At the MS-B86bl level, Gd2Mn2O7 (C2/m) (-3.6% uniaxial strain along [100]) shows a N(E) within ~0.4 eV of E_F of 0.219 states/eV per atom, a spin polarization near E_F of 99.79 % and a largest local magnetic moment (spin contribution) of 6.843 Bohr magnetons.
At the M11 level, GeBr₄ (I4̄2m) (at 6 GPa) shows a calculated electronic band gap of 7.97 eV.
According to PBEsol, Ta₃TiRh₄Cu₁₆ (P4̄3m) (at 8 GPa) has a mean atomic volume of 12.1 Å3/atom.
At the r2SCAN level, Pt₃CuNiAl₃ (I4mm) (-1% biaxial strain in the (100) plane) shows a N(E) within ~0.4 eV of E_F of 0.416 states/eV per atom, an E_strain of 2.203 meV atom⁻¹ and a ⟨σ_∥⟩ (tension positive) of -2.548 GPa.
According to PBEsol, Eu₂CN₂Cl₂ (C2/m) has a ΔE_f of -1.58 eV/atom.
At the r2SCAN level, LiLa2FeO6 (R-3) (+1.5% uniaxial strain along [0001], other dimensions held) (remark: not the ground state; doubtful) shows a hole effective mass (harmonic mean over directions) of 2.830 m_e.
At the r2SCAN level, RaSr₂RhO₅ (Immm) (on the lattice of BaSr2RhO5) shows a calculated electronic band gap of 0.00 eV.
According to r²SCAN+D3(BJ), Mg₂CdSn₃O₆ (Cm) (+6.75% shear strain between [100] and [010]) has a hole effective mass (harmonic mean over directions) of 0.895 m_e, an E_strain of 1.979 meV atom⁻¹ and a shear stress of 0.577 GPa.
According to r2SCAN, YScCSe (P63mc) has a ΔE_f of -1.41 eV/atom.
At the PBEsol level, Ti₂TaMoCo₁₂ (Fmm2) (at 2.5 GPa) shows a longest Ti bond length in the first coordination shell of 2.567 Å and a ΔV/V of -1.068 %.
At the r2SCAN level, CuGeP₂ (Ama2) shows a mean atomic volume of 18.5 Å3/atom.
According to rMS-RPBEl, Cu₂Te₃ (R3̄m) has a N(E) within ~0.2 eV of E_F of 0.547 states/eV per atom.
According to PBEsol, GaAl₃BP₅ (R3m) has a mean atomic volume of 18.6 Å3/atom.
At the rMS-RPBEl level, La₃Mg₄Lu (P4/mmm) shows a calculated electronic band gap of 0.00 eV.
According to PBEsol, Mn₄CoPdNi₂ (Cmmm) (at 10 GPa) has a N(E) within ~0.2 eV of E_F of 1.505 states/eV per atom, a spin polarization near E_F of 8.11 % and a largest local magnetic moment (spin contribution) of 0.147 Bohr magnetons.
At the HSE06 level, Ta₄RhFe₃ (P4/mmm) shows a N(E) within ~0.2 eV of E_F of 0.642 states/eV per atom, a spin polarization near E_F of 37.46 % and a largest local magnetic moment (spin contribution) of 2.583 Bohr magnetons.